First-principles data

| formula | case | functional | remark | result |
|---|---|---|---|---|
| oxygen-deficient La-doped rutile TiO2 (2 Ti-site La and 1 O vacancy in 8 f.u.) | fully strained single-domain (101) epilayer on SnO2, lowest-energy configuration sampled, SG P1, axes as in ideal rutile, at 0 K and constant strain | DFT (LDA) | the same calculation in r2SCAN+rVV10 missed its lab check; the rutile cell is probably only metastable; the rutile cell is partly reconstructed; for one orientation of the dopants; undoped rutile TiO2 comes out much too soft | secant permittivity along the film normal between ±1 MV/cm 26.8; polarisation response to a 1 MV/cm field normal to the film, in the less polarisable sense 2.28 μC/cm²; ESD (1 MV/cm, field normal to film, stiffer sense) 1.14 J/cm³ |
| aqueous scission of the indium–oxygen bond in In(OH)2(H2O)-OIn(OH)2(H2O) (a molecular model for In2O3) by HF in the presence of H3O⁺ | 3 extra explicit H2O, [preassociated etchant] = 1 M, via initial coordination of the entering group to the metal | PBE0-D3(BJ)/SMD//B3LYP-D4 | this method missed its lab check; the metal has fewer neighbors than in many solids, so may react far more easily than its film; the metal may hold too few waters; ωB97M-V's barriers on metals are below measured ones; forms with a further bridge, which can be much lower, were left out | overall free-energy barrier ΔG‡ (25 °C, largest climb from the reactants or any earlier minimum) 51.3 kJ/mol; log10 of the Eyring rate constant per bond (s⁻¹) at 25 °C and 1 M preassociated etchant 3.8 |